DFT (r2SCAN) gives the (10-3) surface of Cu4AlSi (P21/m) a workfunction of 4.59 eV.
r²SCAN+rVV10 predicts that AuSbTe(001) (C2/m) has a workfunction of 4.92 eV.